Computed values

formula & space group & functional & result \\
\hline
BaLaSn & I4/mmm & r²SCAN+rVV10 & net magnetic moment μ 0.00 μB per atom \\
Sc2AsS & P63/mmc & DFT-r2SCAN & ρ 4.24 g/cm³; decomposition energy ΔE_d (compound minus competing phases) 37 meV per atom; E_coh 5.31 eV atom⁻¹; DOS at the Fermi level 0.55 per eV per atom \\